When substitutional S on the O site neighboring substitutional W on the Hf site in baddeleyite-type hafnia is calculated with HSE06 hybrid DFT (remark: some electrons of S_O–W_Hf(-3) may be the host's own; a level of S_O–W_Hf may be missing), the net spin moment (charge -3) is 1 μB. When the Ga self-interstitial in alpha-gallium nitride is calculated with HSE06 hybrid DFT, the net spin moment (charge +3) is 0 μB, the net spin moment (charge +2) is 1 μB and the net spin moment (charge +1) is 0 μB.